crystal  functional  remark  result
breakdown of COH already adsorbed on ruthenium (10-11) into OH* and adsorbed C  optB88-vdW//rev-vdW-DF2  the same calculation in rev-vdW-DF2 missed its lab check  barrier height from the adsorbed reactant to the transition state 1.01 eV
C6H6* dissociation to cyclo[CCHCHCHCHCH]* and H* over Mo(111)  RPBE//rev-vdW-DF2  -  barrier height from the adsorbed reactant to the transition state 1.01 eV; transition-state energy relative to the gas-phase reactant 0.58 eV